{"compound": "W2MoGe3Si3", "space_group": "Fmm2, no. 42", "system": "gallium at the silicon position (next to 1 Ge, 4 Mo, 4 Si and 1 W), 1 in 12", "method": "r2SCAN meta-GGA", "density of electronic states g(E) within roughly 0.4 eV on either side of the Fermi level [states/eV per atom]": 0.199}
{"compound": "ordered Sc0.25Ga0.25Al0.5N", "space_group": "Cmmm, no. 65", "system": "silicon at the gallium position, 1 in 4", "method": "DFT (PBEsol)", "substitutional energy [eV]": -0.51}
{"compound": "Mg2Mo3O8", "space_group": "P63mc, no. 186", "system": "indium at the molybdenum position, 1 in 6", "method": "r2SCAN meta-GGA", "unit-cell parameter a [Å]": 5.943, "cell length c [Å]": 10.06, "average of the 6 shortest interatomic distances from the doping site [Å]": 2.127}
{"compound": "CaLaCuGa(1 1 0)", "space_group": "F-43m, no. 216", "system": "12.8 Å film", "method": "r²SCAN+SOC", "surface energy per unit area [J/m2]": 0.84}
{"compound": "La2Sc2Sb2P(1 0 0)", "space_group": "I4/mmm, no. 139", "system": "9.6 Å film", "method": "r2SCAN meta-GGA", "WF [eV]": 3.18}
{"compound": "ZrAu2Ga", "space_group": "Fm-3m", "system": "Cd substituting for Au, 1 in 16", "method": "HSE06 hybrid DFT", "substitutional energy [eV]": 1.05}
{"compound": "Nb2W(0 0 1)", "space_group": "I4/mmm, no. 139", "system": "19.4 Å film", "method": "r²SCAN+SOC", "density of electronic states g(E) within roughly 0.2 eV on either side of the Fermi level [states/eV per atom]": 0.968}
{"compound": "CuCo2Te4", "space_group": "I41/amd, no. 141", "system": "phosphorus at the tellurium position, 1 in 16", "method": "HSE06 hybrid DFT", "substitutional energy [eV]": 0.95}
{"compound": "Ta5Si", "space_group": "Cmmm, no. 65", "method": "PET-OMat-S (machine-learned potential)", "heat of formation [eV per atom]": -0.14, "measured": "Ta5Si (phase not stated): formation enthalpy = -135 kJ/mol, or -0.234 eV/atom (298 K)"}
{"compound": "Na2Li2IrO4", "space_group": "C2/m, no. 12", "system": "neutral missing oxygen atom (3-fold site), 27-atom cell", "method": "MS1", "remark": "doubtful: the moment doesn't fit the electron count, so bands are partly filled on this k-mesh", "theoretical maximum gap around the Fermi energy [eV]": 1.062, "theoretical energy of the lowest unoccupied state relative to the highest occupied state [eV]": 0.000}
{"compound": "Sr3As2 (strontium arsenide)", "space_group": "P-3m1, no. 164", "system": "carbon at the arsenic position, 1 in 12", "method": "DFT (PBEsol)", "total spin magnetic moment of the cell [Bohr magnetons]": 1.002, "highest spin moment of any atom [Bohr magnetons]": 0.333}
{"compound": "Mg3Ag3Zn2(1 0 0)", "space_group": "Immm, no. 71", "system": "5.0 Å film", "method": "HSE06 hybrid DFT", "remark": "doubtful: it includes the strain energy of another functional's geometry", "surface energy per unit area [J/m2]": 1.02}